| formula | space group | case | theory | result |
|---|---|---|---|---|
| ordered SnSe₁.₂₅S₀.₇₅ | Cm, no. 8 | Cm site ordering, fraction of unlike pairs = 58% | PBE+D3(BJ) | calculated direct gap Eg,dir 0.896 eV |
| As3 Cd4 Cu1 | P6̄m2, no. 187 | pressurized to 1 GPa | GGA-PBEsol | volume strain εV -1.899 % |